Calculated properties

We ran r²SCAN+rVV10 on the Ta2FeCoGeSb(100) surface (I2_12_12_1, orthorhombic) (no spin) and found that its surface energy is 2.9 J/m2.
When the (110) surface of Al5As3S3 (Pna21) is calculated with r²SCAN+rVV10, the surface energy is 0.8 J/m2.
When the AgAlCl4(001) surface (Cmmm, orthorhombic) is calculated with DFT (r2SCAN) (remark: perhaps lowered by a distortion), the surface energy is 0.1 J/m2.
When the Y5Ni10Al2(011) surface (Imm2, orthorhombic) (no spin) is calculated with DFT (r2SCAN), the surface energy is 1.6 J/m2.
We ran DFT (r2SCAN) on the BaMnO2(10-10) surface (P3_121, trigonal) and found that its surface energy is 1.0 J/m2.
When the MgPdTe(100) surface (F-43m, cubic) is calculated with DFT (r2SCAN), the surface energy is 0.7 J/m2.
We ran DFT (r2SCAN) on the Ti8Ga2C4Bi3(0001) surface (R3m, rhombohedral) and found that its surface energy is 0.0 J/m2.
We ran DFT (r2SCAN) on the (103) surface of NiPd5 (P4/nmm) and found that its surface energy is 1.7 J/m2.
When the K12Zn5GeS12(10-1) surface (P1, triclinic) is calculated with DFT (r2SCAN), the surface energy is 0.2 J/m2.
When the TiW2MnFe5Al3(112) surface (I-4m2, tetragonal) (no spin) is calculated with DFT (r2SCAN) (remark: may be polar), the surface energy is 3.7 J/m2.
We ran DFT (r2SCAN) on the MgTiS2(10-13) surface (P6_3/mmc, hexagonal) and found that its surface energy is 1.0 J/m2.
We ran DFT (r2SCAN) on the Ti2W3N5(11-3) surface (Cm, monoclinic) and found that its surface energy is 2.6 J/m2.